Formula  Case  Theory  Remark  Isotropic hyperfine coupling constant of ¹⁷⁷Hf [MHz]  Axial part (A∥ − A_iso)/2 of the ¹⁷⁷Hf hyperfine tensor [MHz]
monoclinic HfO₂  F incorporated on the O sublattice, charge 0, spin 1/2, on the O site with 3 Hf at a mean 2.08 Å, about C1 symmetry, nucleus: Hf with 6 O at 2.07 to 2.27 Å and 1 F at 2.21 Å, with the most spin  PBEsol on HSE06 geometries  hardly checked against measurements for such a metal; the orbital term is left out, and may be large; the isotropic part lacks core polarization  5.17  6.36